Computed values

Task: estimate the r2SCAN result for orthorhombic strontium magnesium bismuth antimonide Sr2Mg4Bi3Sb (Amm2).
Answer: average volume per atom 30.7 Å^3/atom

Task: estimate the r2SCAN result for orthorhombic niobium nitride Nb2N (Pnnm).
Answer: average volume per atom 13.5 Å^3/atom